Computed values

Calculations on PrFeO4 (P2_1/c, monoclinic) with DFT-r2SCAN (remark: 4f levels left out) yield a computed VBM–CBM gap of 0.71 eV.

Calculations on SrMnSn (P4/nmm, tetragonal) with DFT-r2SCAN yield a bulk modulus K of 42 GPa.

With DFT-r2SCAN, we obtain for Ba5Pd4S (P-4m2) a volume per atom of 31.6 Å^3/atom.

With r²SCAN+rVV10, we obtain for PbCd(BO3)2 (R-3, rhombohedral) a mass density of 6.50 g cm⁻³, an energy relative to the most stable decomposition products of -15 meV atom⁻¹ and a cohesion energy of 5.35 eV/atom.

Calculations on Y3AlTe4Se2 (Cmc2_1, orthorhombic) with r²SCAN+rVV10 yield a mass density of 5.32 g cm⁻³, an energy relative to the most stable decomposition products of 33 meV atom⁻¹ and a cohesion energy of 4.74 eV/atom.

Calculations on BiVTeO6 (P-42_1m, tetragonal) with DFT-r2SCAN yield a mass density of 6.39 g cm⁻³, an energy relative to the most stable decomposition products of 117 meV atom⁻¹ and a cohesion energy of 4.56 eV/atom.

With r²SCAN+rVV10, we obtain for K4Te3S3 (P1) a mass density of 3.41 g cm⁻³, an energy relative to the most stable decomposition products of 23 meV atom⁻¹ and a cohesion energy of 2.97 eV/atom.

Calculations on Na2AgAuS2 (C2/m, monoclinic) with r²SCANh yield a volume per atom of 27.6 Å^3/atom.

With r²SCAN+rVV10, we obtain for the (1 1 2) surface of Be2SeS (P-4m2, tetragonal) a surface energy per unit area of 0.76 J/m2.

With r²SCAN+rVV10, we obtain for BaSbI (P2_1/m, monoclinic) a bulk modulus K of 31 GPa.

With PBE0, we obtain for RbTlEr4Ta2W4O24 (P21) a volume per atom of 20.8 Å^3/atom.

Calculations on Tl2In4Ga4Te19 (P-4, tetragonal) (temperature: 600, carriers: electrons, doping: 19) with DFT-r2SCAN yield an AMSET input longitudinal modulus of 38 GPa.